First-principles data

- W4MoS10 [Cm, monoclinic], ultrathin sheet, thickness 1 layer: MACE-MPA-0+D3(BJ) (machine-learned potential) energy of cleavage 0.54 J/m²
- WMoTe4 [C2/m, monoclinic], ultrathin sheet, thickness 1 layer: optB88-vdW energy of cleavage 0.40 J/m²